Rb2Be2Si2O7 (Pnn2)
functional: DFT-r2SCAN
V_zz at the Be nucleus: 1.20 ×10²¹ V/m²
η of the EFG at Be: 0.01
Be quadrupolar coupling magnitude: 1.53 MHz
highest nuclear quadrupole resonance frequency of beryllium: 0.765 MHz
V_zz at the Si nucleus: 2.79 ×10²¹ V/m²
η of the EFG at Si: 0.05

Li2BaSnSe4 (I-42m)
functional: r2SCAN+rVV10
V_zz at the Li nucleus: 0.176 ×10²¹ V/m²
η of the EFG at Li: 0.00
Li quadrupolar coupling magnitude: 0.170 MHz
highest nuclear quadrupole resonance frequency of lithium: 0.085 MHz
V_zz at the Ba nucleus: -1.13 ×10²¹ V/m²
η of the EFG at Ba: 0.00

YCuSn3 (Pbcm)
functional: DFT-r2SCAN
V_zz at the Y nucleus: 1.26 ×10²¹ V/m²
η of the EFG at Y: 0.08
V_zz at the Cu nucleus: 1.35 ×10²¹ V/m²
η of the EFG at Cu: 0.49
Cu quadrupolar coupling magnitude: 7.21 MHz
highest nuclear quadrupole resonance frequency of copper: 3.74 MHz

Pd2Zn6Al (C2/m)
functional: DFT-r2SCAN
V_zz at the Pd nucleus: 6.52 ×10²¹ V/m²
η of the EFG at Pd: 0.96
Pd quadrupolar coupling magnitude: 104 MHz
highest nuclear quadrupole resonance frequency of palladium: 27.7 MHz
V_zz at the Al nucleus: -2.87 ×10²¹ V/m²
η of the EFG at Al: 0.10

K3Cr3TaSe8 (R-3m)
functional: r2SCAN+rVV10
V_zz at the K nucleus: -2.29 ×10²¹ V/m²
η of the EFG at K: 0.62
K quadrupolar coupling magnitude: 3.34 MHz
highest nuclear quadrupole resonance frequency of potassium: 1.77 MHz
V_zz at the Cr nucleus: -2.31 ×10²¹ V/m²
η of the EFG at Cr: 0.02

C18H18ClNO (P-1)
functional: r2SCAN+rVV10
V_zz at the O nucleus: -15.4 ×10²¹ V/m²
η of the EFG at O: 0.16
O quadrupolar coupling magnitude: 9.53 MHz
highest nuclear quadrupole resonance frequency of oxygen: 2.85 MHz
V_zz at the N nucleus: -6.32 ×10²¹ V/m²
η of the EFG at N: 0.62

PtAuSn2 (P-3m1)
functional: DFT-r2SCAN
V_zz at the Sn nucleus: 4.22 ×10²¹ V/m²
η of the EFG at Sn: 0.00

Mn2FeGaO6 (P1)
functional: r2SCAN+U
V_zz at the Fe nucleus: 3.49 ×10²¹ V/m²
η of the EFG at Fe: 0.79
V_zz at the Ga nucleus: 3.98 ×10²¹ V/m²
η of the EFG at Ga: 0.57
Ga quadrupolar coupling magnitude: 16.4 MHz
highest nuclear quadrupole resonance frequency of gallium: 8.66 MHz